With PBEsol on HSE06 geometries, we obtain for a boron-on-gallium substitution next to a native nitrogen interstitial in wurtzite gallium(III) nitride in P6$_3$mc, no. 186 (charge +1, spin 1, about Cs symmetry, nucleus: Ga with 4 N at 1.96 to 2.03 Å, 3.37 Å from the atom with the most spin) a C$_Q$(⁶⁹Ga) of -9.32 MHz and a site spin magnetisation (Voronoi-cell integration) of 0.005 electrons.